Relaxed structures from a DFT study of F on N's site at the threading edge (a-type) dislocation in GaN (P63mc)

They can include metastable forms and reference structures, such as a clean host or a free molecule. Learned potentials proposed many of the starting structures, and made any amorphous part.

The defect in the perfect supercell (FGa336N335), relaxed in r2SCAN:
672
Lattice="17.5099 -19.2996 0 20.6935 19.2996 0 0 0 10.3674" pbc="T T T"
Ga 22.316 -14.709 0.004
Ga 15.68 -14.602 0.042
Ga 23.88 -11.951 0.002
Ga 25.47 -9.193 -0.001
Ga 6.391 1.835 -0.001
Ga 7.98 4.595 0.001
Ga 11.155 4.597 -0.001
Ga 9.557 7.354 0
Ga 20.696 15.632 -0.001
Ga 17.684 -17.32 0.051
Ga 19.05 -14.934 0.051
N 15.91 -14.708 1.94
N 17.516 -11.953 1.94
N 11.13 -11.942 1.945
N 14.314 -11.943 1.932
N 9.544 -9.187 1.947
N 12.729 -9.188 1.945
N 15.918 -9.195 1.945
N 7.958 -6.433 1.949
N 11.142 -6.432 1.948
N 14.329 -6.436 1.947
N 17.513 -6.439 1.949
N 9.555 -3.677 1.95
N 12.739 -3.678 1.949
N 15.923 -3.68 1.949
N 3.206 1.832 1.949
N 25.466 1.837 1.949
N 28.648 1.838 1.949
N 31.833 1.841 1.948
N 35.018 1.837 1.94
N 23.872 4.596 1.95
N 27.05 4.596 1.949
N 30.228 4.599 1.947
N 33.402 4.604 1.945
N 25.462 7.354 1.949
N 28.642 7.355 1.947
N 23.874 10.112 1.95
N 27.056 10.111 1.949
N 17.522 -17.474 2.009
N 19.14 -14.698 2.029
N 22.31 -14.707 1.958
N 20.701 -11.952 1.951
N 23.884 -11.95 1.956
N 19.104 -9.198 1.95
N 22.287 -9.196 1.952
N 25.472 -9.192 1.953
N 20.695 -6.44 1.951
N 23.878 -6.438 1.951
N 27.062 -6.434 1.952
N 30.247 -6.43 1.952
N 6.372 -3.679 1.95
N 19.104 -3.681 1.95
N 22.286 -3.681 1.951
N 25.469 -3.679 1.951
N 28.654 -3.676 1.951
N 31.838 -3.672 1.951
N 1.603 -0.925 1.951
N 4.787 -0.925 1.952
N 7.969 -0.921 1.951
N 11.151 -0.92 1.951
N 14.333 -0.921 1.95
N 17.514 -0.922 1.95
N 20.695 -0.922 1.95
N 23.877 -0.922 1.95
N 27.06 -0.921 1.95
N 30.245 -0.918 1.95
N 33.43 -0.915 1.952
N 36.617 -0.916 1.95
N 6.384 1.836 1.953
N 9.563 1.838 1.952
N 12.743 1.838 1.951
N 15.924 1.838 1.951
N 19.104 1.837 1.95
N 22.285 1.837 1.95
N 7.976 4.596 1.954
N 11.154 4.597 1.952
N 14.333 4.597 1.951
N 17.513 4.597 1.951
N 20.692 4.596 1.95
N 9.558 7.353 1.953
N 12.74 7.355 1.952
N 15.921 7.356 1.951
N 19.102 7.355 1.951
N 22.282 7.355 1.95
N 11.146 10.111 1.952
N 14.329 10.114 1.952
N 17.511 10.114 1.951
N 20.692 10.113 1.951
N 15.921 12.873 1.951
N 19.103 12.872 1.952
N 22.285 12.869 1.951
N 25.469 12.866 1.95
N 17.513 15.631 1.952
N 20.697 15.628 1.953
N 23.882 15.62 1.951
Ga 14.292 -15.637 2.574
Ga 17.536 -15.624 2.583
Ga 20.727 -15.632 2.601
Ga 12.72 -12.859 2.582
Ga 19.115 -12.865 2.59
Ga 22.292 -12.871 2.594
Ga 15.917 -12.841 2.57
Ga 11.135 -10.104 2.584
Ga 14.321 -10.103 2.582
Ga 17.512 -10.114 2.584
Ga 20.697 -10.118 2.589
Ga 23.88 -10.113 2.592
Ga 27.065 -10.109 2.591
Ga 15.92 -7.356 2.585
Ga 19.104 -7.359 2.588
Ga 22.287 -7.359 2.589
Ga 25.471 -7.355 2.59
Ga 28.656 -7.351 2.59
Ga 9.549 -7.35 2.587
Ga 12.734 -7.349 2.586
Ga 4.78 -4.596 2.59
Ga 7.963 -4.595 2.589
Ga 11.146 -4.594 2.588
Ga 14.33 -4.597 2.587
Ga 17.513 -4.6 2.588
Ga 20.695 -4.601 2.589
Ga 23.878 -4.6 2.589
Ga 27.062 -4.596 2.59
Ga 30.247 -4.592 2.59
Ga 3.194 -1.842 2.589
Ga 6.377 -1.841 2.59
Ga 9.559 -1.839 2.589
Ga 12.741 -1.84 2.589
Ga 15.923 -1.841 2.588
Ga 19.105 -1.843 2.589
Ga 22.286 -1.843 2.589
Ga 25.469 -1.841 2.589
Ga 28.653 -1.838 2.589
Ga 31.839 -1.835 2.589
Ga 35.026 -1.831 2.589
Ga 1.621 0.908 2.593
Ga 4.794 0.914 2.59
Ga 7.973 0.917 2.591
Ga 11.153 0.918 2.59
Ga 14.333 0.918 2.589
Ga 17.514 0.917 2.589
Ga 20.694 0.916 2.589
Ga 23.875 0.916 2.588
Ga 27.057 0.917 2.588
Ga 30.241 0.919 2.587
Ga 33.426 0.921 2.587
Ga 36.611 0.918 2.581
Ga 6.387 3.674 2.594
Ga 9.564 3.676 2.592
Ga 12.743 3.676 2.591
Ga 15.923 3.676 2.59
Ga 19.102 3.675 2.589
Ga 22.282 3.675 2.589
Ga 25.461 3.675 2.588
Ga 28.639 3.675 2.588
Ga 31.815 3.676 2.589
Ga 7.967 6.433 2.592
Ga 11.149 6.435 2.591
Ga 14.331 6.435 2.59
Ga 17.511 6.435 2.59
Ga 20.691 6.434 2.589
Ga 23.872 6.434 2.588
Ga 27.052 6.434 2.587
Ga 30.232 6.437 2.585
Ga 12.738 9.193 2.59
Ga 15.92 9.194 2.59
Ga 19.101 9.194 2.59
Ga 22.282 9.193 2.589
Ga 25.464 9.192 2.588
Ga 28.646 9.193 2.587
Ga 23.876 11.95 2.589
Ga 27.06 11.948 2.588
Ga 14.33 11.952 2.59
Ga 17.512 11.953 2.59
Ga 20.693 11.951 2.59
Ga 15.922 14.711 2.59
Ga 19.104 14.711 2.59
Ga 22.288 14.707 2.59
Ga 20.699 17.468 2.591
N 14.293 -15.627 4.513
N 12.724 -12.86 4.534
N 19.103 -12.853 4.547
N 22.288 -12.868 4.549
N 15.908 -12.835 4.507
N 11.137 -10.105 4.537
N 14.32 -10.1 4.534
N 17.509 -10.111 4.539
N 20.696 -10.115 4.545
N 23.88 -10.112 4.546
N 27.065 -10.109 4.545
N 9.55 -7.35 4.54
N 15.919 -7.354 4.539
N 19.104 -7.358 4.542
N 22.287 -7.358 4.544
N 25.471 -7.354 4.544
N 28.656 -7.351 4.544
N 12.734 -7.348 4.538
N 4.78 -4.596 4.543
N 7.964 -4.595 4.542
N 11.146 -4.594 4.54
N 14.33 -4.597 4.54
N 17.513 -4.6 4.541
N 20.695 -4.601 4.542
N 23.878 -4.6 4.543
N 27.062 -4.596 4.543
N 30.247 -4.592 4.543
N 3.193 -1.841 4.543
N 6.377 -1.841 4.543
N 9.559 -1.839 4.542
N 12.741 -1.84 4.542
N 15.923 -1.841 4.542
N 19.104 -1.843 4.542
N 22.286 -1.843 4.542
N 25.469 -1.841 4.542
N 28.653 -1.838 4.542
N 31.838 -1.834 4.543
N 35.023 -1.832 4.545
N 1.616 0.91 4.541
N 4.791 0.915 4.544
N 7.972 0.917 4.544
N 11.152 0.918 4.543
N 14.333 0.917 4.543
N 17.514 0.916 4.542
N 20.694 0.916 4.542
N 23.875 0.916 4.542
N 27.057 0.917 4.541
N 30.241 0.92 4.54
N 33.427 0.925 4.543
N 36.599 0.917 4.535
N 6.381 3.674 4.547
N 9.562 3.675 4.545
N 12.742 3.676 4.543
N 15.922 3.676 4.543
N 19.102 3.675 4.542
N 22.282 3.674 4.542
N 25.462 3.674 4.541
N 28.641 3.675 4.54
N 31.818 3.677 4.539
N 7.965 6.433 4.546
N 11.148 6.434 4.544
N 14.33 6.435 4.543
N 17.511 6.434 4.543
N 20.692 6.434 4.542
N 23.872 6.433 4.541
N 27.053 6.434 4.54
N 30.235 6.436 4.538
N 12.738 9.193 4.544
N 15.92 9.193 4.543
N 19.102 9.193 4.543
N 22.283 9.192 4.542
N 25.465 9.192 4.541
N 28.648 9.192 4.539
N 23.876 11.95 4.542
N 27.06 11.948 4.541
N 14.329 11.952 4.544
N 17.512 11.952 4.543
N 20.694 11.951 4.543
N 15.922 14.71 4.544
N 19.104 14.71 4.544
N 22.287 14.708 4.543
N 20.696 17.468 4.546
N 17.498 -15.615 4.553
N 20.717 -15.633 4.554
Ga 17.516 -17.492 5.125
Ga 15.87 -14.675 5.09
Ga 19.129 -14.695 5.136
Ga 22.302 -14.707 5.191
Ga 23.882 -11.95 5.185
Ga 11.13 -11.942 5.175
Ga 14.312 -11.935 5.168
Ga 17.512 -11.946 5.179
Ga 20.697 -11.95 5.194
Ga 9.545 -9.187 5.177
Ga 12.728 -9.184 5.175
Ga 15.919 -9.191 5.176
Ga 19.104 -9.196 5.181
Ga 22.287 -9.196 5.184
Ga 25.471 -9.192 5.183
Ga 7.958 -6.432 5.179
Ga 11.142 -6.431 5.178
Ga 14.328 -6.434 5.178
Ga 17.513 -6.437 5.179
Ga 20.695 -6.439 5.181
Ga 23.878 -6.438 5.182
Ga 27.063 -6.434 5.182
Ga 30.247 -6.43 5.182
Ga 6.372 -3.677 5.181
Ga 9.555 -3.676 5.18
Ga 12.739 -3.677 5.18
Ga 15.922 -3.679 5.18
Ga 19.105 -3.681 5.18
Ga 22.287 -3.681 5.181
Ga 25.469 -3.679 5.181
Ga 28.654 -3.676 5.181
Ga 31.839 -3.672 5.182
Ga 1.602 -0.925 5.185
Ga 4.785 -0.922 5.182
Ga 7.968 -0.92 5.182
Ga 11.15 -0.92 5.181
Ga 14.332 -0.921 5.181
Ga 17.514 -0.922 5.181
Ga 20.695 -0.923 5.181
Ga 23.877 -0.922 5.181
Ga 27.06 -0.921 5.18
Ga 30.244 -0.919 5.18
Ga 33.43 -0.915 5.181
Ga 36.613 -0.914 5.191
Ga 3.203 1.832 5.189
Ga 6.381 1.836 5.184
Ga 9.562 1.838 5.183
Ga 12.742 1.838 5.182
Ga 15.923 1.837 5.181
Ga 19.104 1.837 5.181
Ga 22.284 1.836 5.181
Ga 25.466 1.836 5.18
Ga 28.648 1.837 5.179
Ga 31.832 1.838 5.179
Ga 35.02 1.841 5.184
Ga 7.971 4.595 5.185
Ga 11.151 4.596 5.183
Ga 14.332 4.597 5.182
Ga 17.512 4.596 5.181
Ga 20.692 4.596 5.181
Ga 23.872 4.595 5.18
Ga 27.051 4.596 5.179
Ga 30.228 4.598 5.177
Ga 33.405 4.601 5.17
Ga 9.556 7.353 5.184
Ga 12.739 7.355 5.183
Ga 15.921 7.355 5.182
Ga 19.101 7.355 5.181
Ga 22.282 7.354 5.181
Ga 25.462 7.354 5.179
Ga 28.643 7.355 5.178
Ga 11.146 10.111 5.183
Ga 14.329 10.113 5.182
Ga 17.511 10.114 5.182
Ga 20.692 10.113 5.181
Ga 23.874 10.112 5.181
Ga 27.056 10.111 5.179
Ga 15.921 12.872 5.182
Ga 19.103 12.872 5.182
Ga 22.285 12.87 5.182
Ga 25.469 12.867 5.181
Ga 17.513 15.63 5.184
Ga 20.696 15.629 5.183
Ga 23.882 15.622 5.182
N 15.849 -14.656 7.017
N 17.526 -17.479 7.085
N 19.109 -14.713 7.114
N 22.292 -14.708 7.14
N 17.508 -11.959 7.135
N 20.685 -11.966 7.149
N 23.88 -11.952 7.138
N 11.126 -11.94 7.127
N 14.307 -11.935 7.122
N 9.543 -9.186 7.13
N 12.726 -9.184 7.128
N 15.919 -9.195 7.13
N 19.102 -9.201 7.135
N 22.282 -9.202 7.138
N 25.47 -9.193 7.136
N 7.958 -6.432 7.132
N 11.141 -6.431 7.131
N 14.329 -6.436 7.132
N 17.513 -6.439 7.133
N 20.694 -6.441 7.135
N 23.876 -6.44 7.136
N 27.062 -6.434 7.136
N 30.247 -6.43 7.135
N 6.371 -3.678 7.134
N 9.555 -3.676 7.133
N 12.739 -3.678 7.133
N 15.923 -3.68 7.133
N 19.105 -3.681 7.134
N 22.286 -3.681 7.135
N 25.469 -3.68 7.135
N 28.654 -3.676 7.135
N 31.839 -3.67 7.135
N 1.6 -0.919 7.135
N 4.785 -0.923 7.134
N 7.967 -0.92 7.135
N 11.15 -0.92 7.134
N 14.333 -0.921 7.134
N 17.514 -0.922 7.134
N 20.695 -0.922 7.134
N 23.877 -0.922 7.134
N 27.06 -0.921 7.134
N 30.245 -0.918 7.134
N 33.433 -0.91 7.135
N 36.62 -0.897 7.147
N 3.2 1.834 7.137
N 6.381 1.837 7.136
N 9.562 1.838 7.136
N 12.743 1.838 7.135
N 15.923 1.838 7.134
N 19.104 1.837 7.134
N 22.285 1.837 7.134
N 25.466 1.837 7.133
N 28.649 1.838 7.133
N 31.835 1.84 7.133
N 35.032 1.853 7.143
N 7.969 4.595 7.137
N 11.151 4.597 7.136
N 14.332 4.597 7.135
N 17.512 4.597 7.134
N 20.692 4.596 7.134
N 23.871 4.596 7.133
N 27.05 4.597 7.131
N 30.226 4.599 7.128
N 33.401 4.605 7.122
N 9.556 7.353 7.137
N 12.739 7.355 7.136
N 15.921 7.356 7.135
N 19.101 7.356 7.134
N 22.282 7.355 7.134
N 25.462 7.355 7.133
N 28.641 7.356 7.131
N 11.146 10.111 7.136
N 14.329 10.115 7.136
N 17.511 10.115 7.135
N 20.692 10.114 7.135
N 23.873 10.112 7.133
N 27.055 10.111 7.132
N 15.921 12.875 7.136
N 19.103 12.874 7.136
N 22.285 12.87 7.135
N 25.468 12.867 7.133
N 17.515 15.636 7.138
N 20.696 15.631 7.136
N 23.881 15.623 7.135
Ga 17.464 -15.608 7.413
Ga 15.899 -12.855 7.738
Ga 14.302 -15.604 7.759
Ga 20.707 -15.635 7.792
Ga 12.715 -12.858 7.761
Ga 19.095 -12.891 7.801
Ga 22.29 -12.874 7.782
Ga 11.134 -10.103 7.767
Ga 14.318 -10.098 7.762
Ga 17.51 -10.118 7.772
Ga 20.691 -10.126 7.78
Ga 23.879 -10.114 7.776
Ga 27.064 -10.109 7.775
Ga 15.921 -7.356 7.77
Ga 19.103 -7.362 7.773
Ga 22.285 -7.362 7.775
Ga 25.47 -7.355 7.774
Ga 28.656 -7.351 7.774
Ga 9.549 -7.349 7.77
Ga 12.733 -7.347 7.769
Ga 4.779 -4.595 7.773
Ga 7.962 -4.595 7.772
Ga 11.146 -4.593 7.771
Ga 14.331 -4.597 7.771
Ga 17.514 -4.601 7.772
Ga 20.695 -4.602 7.773
Ga 23.878 -4.601 7.773
Ga 27.062 -4.596 7.773
Ga 30.248 -4.591 7.774
Ga 3.192 -1.839 7.776
Ga 6.376 -1.84 7.774
Ga 9.558 -1.838 7.773
Ga 12.741 -1.839 7.772
Ga 15.923 -1.841 7.772
Ga 19.105 -1.843 7.772
Ga 22.286 -1.843 7.773
Ga 25.469 -1.842 7.773
Ga 28.654 -1.838 7.773
Ga 31.841 -1.832 7.773
Ga 35.029 -1.823 7.779
Ga 1.61 0.92 7.772
Ga 4.793 0.914 7.776
Ga 7.971 0.918 7.775
Ga 11.152 0.918 7.774
Ga 14.333 0.918 7.773
Ga 17.514 0.917 7.773
Ga 20.694 0.916 7.772
Ga 23.875 0.916 7.772
Ga 27.058 0.917 7.772
Ga 30.243 0.919 7.772
Ga 33.433 0.927 7.773
Ga 36.634 0.944 7.804
Ga 6.378 3.674 7.779
Ga 9.561 3.676 7.775
Ga 12.742 3.676 7.774
Ga 15.922 3.676 7.773
Ga 19.102 3.675 7.773
Ga 22.282 3.675 7.772
Ga 25.461 3.675 7.771
Ga 28.638 3.676 7.769
Ga 31.814 3.679 7.764
Ga 7.965 6.432 7.777
Ga 11.148 6.435 7.775
Ga 14.33 6.435 7.774
Ga 17.511 6.435 7.773
Ga 20.691 6.434 7.773
Ga 23.871 6.434 7.772
Ga 27.051 6.434 7.77
Ga 30.23 6.437 7.768
Ga 12.738 9.194 7.774
Ga 15.92 9.194 7.774
Ga 19.101 9.194 7.773
Ga 22.282 9.193 7.772
Ga 25.464 9.193 7.771
Ga 28.645 9.193 7.77
Ga 27.059 11.949 7.771
Ga 14.33 11.953 7.774
Ga 17.512 11.954 7.774
Ga 20.693 11.952 7.774
Ga 23.876 11.95 7.773
Ga 15.924 14.714 7.775
Ga 19.105 14.712 7.775
Ga 22.287 14.709 7.774
Ga 20.7 17.469 7.777
F 16.692 -15.709 9.174
N 14.203 -15.602 9.725
N 20.769 -15.643 9.729
N 19.08 -12.98 9.748
N 12.707 -12.853 9.716
N 15.889 -12.852 9.702
N 22.294 -12.873 9.732
N 11.134 -10.1 9.72
N 14.317 -10.094 9.715
N 17.51 -10.138 9.725
N 20.685 -10.147 9.732
N 23.879 -10.113 9.729
N 27.065 -10.108 9.728
N 15.922 -7.361 9.723
N 19.102 -7.369 9.726
N 22.283 -7.368 9.728
N 25.471 -7.355 9.727
N 9.55 -7.349 9.723
N 12.734 -7.347 9.722
N 28.656 -7.35 9.727
N 4.782 -4.599 9.726
N 7.965 -4.597 9.725
N 11.147 -4.594 9.724
N 14.332 -4.599 9.724
N 17.514 -4.603 9.725
N 20.695 -4.605 9.726
N 23.877 -4.603 9.727
N 27.063 -4.596 9.727
N 30.249 -4.591 9.727
N 3.2 -1.848 9.727
N 6.383 -1.846 9.726
N 9.562 -1.84 9.726
N 12.743 -1.841 9.725
N 15.924 -1.843 9.725
N 19.105 -1.844 9.726
N 22.286 -1.844 9.726
N 25.469 -1.843 9.726
N 28.654 -1.838 9.726
N 31.843 -1.831 9.727
N 35.042 -1.809 9.732
N 1.645 0.893 9.716
N 4.815 0.901 9.726
N 7.98 0.915 9.727
N 11.156 0.917 9.726
N 14.334 0.917 9.726
N 17.514 0.916 9.726
N 20.694 0.915 9.726
N 23.875 0.915 9.725
N 27.057 0.916 9.725
N 30.243 0.918 9.725
N 33.439 0.928 9.725
N 6.4 3.672 9.73
N 9.569 3.675 9.728
N 12.745 3.676 9.727
N 15.923 3.675 9.726
N 19.102 3.675 9.726
N 22.281 3.674 9.725
N 25.457 3.673 9.724
N 28.628 3.674 9.722
N 31.781 3.674 9.716
N 7.966 6.434 9.73
N 11.15 6.435 9.728
N 14.331 6.435 9.727
N 17.511 6.434 9.726
N 20.691 6.434 9.726
N 23.871 6.433 9.725
N 27.05 6.434 9.724
N 30.227 6.437 9.722
N 12.739 9.194 9.728
N 15.921 9.194 9.727
N 19.101 9.193 9.726
N 22.282 9.192 9.726
N 25.464 9.192 9.725
N 28.646 9.193 9.723
N 23.876 11.949 9.726
N 27.061 11.948 9.725
N 14.331 11.954 9.727
N 17.512 11.953 9.727
N 20.693 11.952 9.727
N 15.928 14.718 9.728
N 19.105 14.713 9.728
N 22.287 14.708 9.727
N 20.702 17.468 9.728
N 36.697 0.992 9.759
Ga 14.291 -11.916 10.349
Ga 17.526 -11.989 10.357
Ga 20.672 -12.006 10.366
Ga 11.119 -11.934 10.359
Ga 9.542 -9.184 10.361
Ga 12.724 -9.18 10.359
Ga 15.924 -9.2 10.36
Ga 19.102 -9.211 10.364
Ga 22.278 -9.212 10.366
Ga 7.958 -6.432 10.363
Ga 11.142 -6.43 10.362
Ga 14.331 -6.437 10.361
Ga 17.514 -6.442 10.363
Ga 20.694 -6.445 10.365
Ga 23.875 -6.443 10.365
Ga 27.062 -6.434 10.366
Ga 30.248 -6.429 10.366
Ga 6.374 -3.68 10.365
Ga 9.556 -3.676 10.364
Ga 12.74 -3.678 10.363
Ga 15.923 -3.68 10.363
Ga 19.105 -3.682 10.364
Ga 22.286 -3.683 10.365
Ga 25.469 -3.681 10.365
Ga 28.654 -3.676 10.365
Ga 31.841 -3.67 10.365
Ga 1.607 -0.927 10.364
Ga 4.792 -0.929 10.366
Ga 7.971 -0.922 10.365
Ga 11.152 -0.921 10.365
Ga 14.333 -0.921 10.364
Ga 17.514 -0.922 10.364
Ga 20.695 -0.923 10.364
Ga 23.877 -0.923 10.364
Ga 27.06 -0.922 10.364
Ga 30.246 -0.919 10.364
Ga 33.438 -0.91 10.365
Ga 36.643 -0.869 10.365
Ga 3.23 1.825 10.357
Ga 9.566 1.837 10.366
Ga 12.744 1.838 10.365
Ga 15.924 1.837 10.365
Ga 19.104 1.836 10.364
Ga 22.284 1.836 10.364
Ga 25.465 1.835 10.363
Ga 28.648 1.836 10.362
Ga 31.835 1.838 10.361
Ga 35.043 1.848 10.353
Ga 14.333 4.597 10.366
Ga 17.512 4.596 10.365
Ga 20.691 4.596 10.364
Ga 23.869 4.595 10.364
Ga 27.043 4.596 10.363
Ga 30.207 4.598 10.362
Ga 33.334 4.61 10.363
Ga 12.74 7.356 10.366
Ga 15.921 7.356 10.365
Ga 19.101 7.355 10.365
Ga 22.281 7.355 10.364
Ga 25.46 7.355 10.363
Ga 28.638 7.357 10.362
Ga 11.146 10.111 10.366
Ga 14.33 10.115 10.366
Ga 17.511 10.115 10.365
Ga 20.692 10.114 10.365
Ga 23.873 10.112 10.364
Ga 27.055 10.112 10.363
Ga 15.923 12.877 10.365
Ga 19.103 12.874 10.366
Ga 22.285 12.87 10.365
Ga 25.469 12.866 10.364
Ga 17.521 15.645 10.365
Ga 23.884 15.619 10.365
